Computed values

With PBEsol on r2SCAN geometries, we obtain for a Cd<sub>Hf</sub> center in HfN (hafnium nitride) (Fm-3m) (remark: not checked against measurements) a solution energy of Cd relative to bulk Cd and bulk Hf of 4.75 eV. With RPBE on r2SCAN geometries, we obtain for an Ag<sub>Ru</sub> center in Ru<sub>2</sub>Al<sub>3</sub> intermetallic (I4/mmm) (rich limits set by the pure elements or spontaneous vacancies, ignoring other compounds) (remark: not checked against measurements) a defect formation energy of dissolved Ag, Ru-rich chemical potentials, bulk Ag reference of 1.49 eV and a defect formation energy of dissolved Ag, Al-rich chemical potentials, bulk Ag reference of -0.19 eV. With r²SCAN, we obtain for an In<sub>Si</sub> center in IrSi (iridium silicide) (Pnma) (rich limits set by the pure elements or spontaneous vacancies, ignoring other compounds) (remark: not checked against measurements) a defect formation energy of dissolved In, Ir-rich chemical potentials, bulk In reference of 0.43 eV and a defect formation energy of dissolved In, Si-rich chemical potentials, bulk In reference of 1.89 eV. Calculations on one Ni interstitial in hydrogenated amorphous silicon carbide, a-SiC:H, at 42% H (charge -1, Fermi level at mid-gap, mean over cells' lowest sites) with r2SCAN+rVV10 on r2SCAN geometries (remark: not checked against measurements; the glass is a bond-switching model) yield a formation energy in the Ni-rich limit (bulk Ni reference) of 1.45 eV and a formation energy with μ_Ni set to the energy of an isolated Ni atom of -3.40 eV. With r²SCAN, we obtain for a Zn<sub>i</sub> center in W (Pm-3n) (remark: not checked against measurements) a Zn defect formation energy (reference: elemental bulk Zn) of 6.85 eV. With HSE06 on r2SCAN geometries, we obtain for an interstitial Ge atom in organosilicate glass (SiCOH) with a single methyl group per Si (charge +1, Fermi level at mid-gap, mean over cells' lowest sites) (remark: not checked against measurements; the glass is a bond-switching model) a formation energy with μ_Ge set to the energy of an isolated Ge atom of -0.35 eV. Calculations on a Be<sub>i</sub> center in ZrB<sub>2</sub> (zirconium boride) (P6/mmm) with r²SCAN (remark: not checked against measurements; may not be converged with the cell's size; it pushes an atom of B off its site) yield a Be defect formation energy (reference: elemental bulk Be) of 5.78 eV. With RPBE on rescaled r2SCAN geometries, we obtain for the bound O–vacancy pair, with the vacancy on the Mo site, in MoSi<sub>2</sub> (molybdenum silicide) (I4/mmm) (O next to 3 Si, including the vacancy's formation, O taken from O2 gas, removed Mo referred to the pure element) (remark: not checked against measurements; vacancy energies converge slowly with the cell's size in this crystal) an E<sub>sol</sub> (no ZPE) of 1.97 eV and an E<sub>sol</sub> incl. r2SCAN ZPE of 2.01 eV. With DD-PBE0 on r2SCAN geometries, we obtain for a single W impurity in organosilicate low-k glass (SiCOH) with one methyl group for each three Si (charge +1, Fermi level at mid-gap, mean over cells' lowest sites) (remark: not checked against measurements; the glass is a bond-switching model; this method may prefer other sites) a formation energy with μ_W set to the energy of an isolated W atom of -1.99 eV. Calculations on one NH3 molecule in amorphous TiSi2O6 (at one cell's lowest site, centred 2.16 Å from the nearest atom of the undisturbed glass, closest contact N to Ti 2.27 Å) with r2SCAN+rVV10 (remark: not checked against measurements; a learned potential made the glass; bonds of the glass change) yield a gas insertion energy E<sub>ins</sub> (w.r.t. the free gas, negative for binding) of -1.08 eV and a ZPE term in the dissolution energy of 0.12 eV. With optB86b-vdW on r2SCAN geometries, we obtain for interstitial Re in TaN (P-6m2) (remark: not checked against measurements) a Re defect formation energy (reference: elemental bulk Re) of 13.54 eV. Calculations on one Ar atom in amorphous Na2Si2O5 (at one cell's lowest site, centred 2.63 Å from the nearest atom of the undisturbed glass, closest contact Ar to Na 2.80 Å) with r2SCAN+rVV10 (remark: not checked against measurements; a learned potential made the glass) yield a gas insertion energy E<sub>ins</sub> (w.r.t. the free gas, negative for binding) of 0.06 eV and a ZPE term in the dissolution energy of 0.02 eV. Calculations on a-SiO<sub>2</sub> (low density) containing one interstitial Ga atom (charge +2, Fermi level at mid-gap, mean over cells' lowest sites) with DD-PBE0 on r2SCAN geometries (remark: not checked against measurements; the glass is a bond-switching model) yield a formation energy with μ_Ga set to the energy of an isolated Ga atom of 0.65 eV. With RPBE on r2SCAN geometries, we obtain for Bi on B's site in HfB2 (P6/mmm) (remark: not checked against measurements; may not be converged with the cell's size) a solution energy of Bi relative to bulk Bi and bulk B of 11.43 eV. With r²SCAN, we obtain for the bound N–vacancy pair, with the vacancy on the Ni site, in Ni<sub>2</sub>Al<sub>3</sub> intermetallic (P-3m1) (N next to 4 Al, including the vacancy's formation, N taken from NH3 with release of H2, removed Ni referred to the pure element) (remark: not checked against measurements) an E<sub>sol</sub> (no ZPE) of 2.55 eV and an E<sub>sol</sub> (with ZPE) of 2.12 eV. Calculations on W on Si's site in Mo3Si (Pm-3n) (rich limits set by the pure elements or spontaneous vacancies, ignoring other compounds) with optB86b-vdW on r2SCAN geometries (remark: not checked against measurements) yield a defect formation energy of dissolved W, Mo-rich chemical potentials, bulk W reference of 0.97 eV and a defect formation energy of dissolved W, Si-rich chemical potentials, bulk W reference of 2.19 eV.